DFT results

crystal  system  method  remark  Mo–N separation at the saddle point for the bond that breaks [Å]  TS imaginary frequency (lower bound) [cm⁻¹]
clean (100)-oriented TiN surface  reaction Mo(NMe2)4 → Mo(NMe2)3* + NMe2* (Mo(NMe2)4 = tetrakis(dimethylamido)molybdenum), 1.16 nm² surface unit cell  r2SCAN+rVV10  a structure isn't fully relaxed; crowded by its periodic images  3.57  159
bare Cu(111) surface  reaction Mo(NMe2)4 → Mo(NMe2)3* + NMe2* (Mo(NMe2)4 = tetrakis(dimethylamido)molybdenum), 0.88 nm² surface unit cell  r2SCAN+rVV10  crowded by its periodic images; the saddle may be that of another motion  3.36  119
bare Ru(0001)  reaction Mo(MeCp)(CO)2(NO) → Mo(MeCp)(CO)2* + NO* (Mo(MeCp)(CO)2(NO) = dicarbonyl(methylcyclopentadienyl)(nitrosyl)molybdenum), 1.01 nm² cell  r2SCAN+rVV10  -  2.64  267
bare W(110) surface  reaction Mo(NtBu)2(NMe2)2 → Mo(NtBu)2(NMe2)* + NMe2* (Mo(NtBu)2(NMe2)2 = bis(tert-butylimido)bis(dimethylamido)molybdenum), 1.48 nm² surface unit cell  r2SCAN+rVV10  the saddle may be that of another motion  3.36  51
bare Pt(111)  reaction Mo(NtBu)2(NMe2)2 → Mo(NtBu)2(NMe2)* + NMe2* (Mo(NtBu)2(NMe2)2 = bis(tert-butylimido)bis(dimethylamido)molybdenum), 1.07 nm² cell  r2SCAN+rVV10  its electronic state is in doubt; the saddle may be that of another motion  3.10  49